Simulation summary

BaSrMo2O8 in #6, (100) in-plane biaxial strain of -1.6% by DFT-PBEsol -> lowest zone-centre optic mode frequency (negative when imaginary) 42.65 1/cm